Computed values

Q: What does r2SCAN give for KCu2O2 [I41/amd]?
A: The compression modulus is 40 GPa.

Q: What does r2SCAN+U give for GaNbWO6 [Cc]?
A: The compression modulus is 90 GPa.

Task: estimate the r2SCAN result for Nb4FeGa [P4/mcc].
Answer: compression modulus 174 GPa

Q: What does r2SCAN give for CsTa12Ge3C6Se6 [P-62m]?
A: The compression modulus is 72 GPa.

Task: estimate the r2SCAN result for Ti3O5 [C2/m].
Answer: compression modulus 181 GPa

Task: estimate the r2SCAN result for Ba2Sr4NiCoFeMo3O18 [P3].
Answer: compression modulus 154 GPa

Q: What does r2SCAN give for Rb2Y2Ti3O10 [P2_1/c]?
A: The compression modulus is 94 GPa.

Q: What does r2SCAN give for Y4Ni2GaGe4 [C2/m]?
A: The compression modulus is 96 GPa.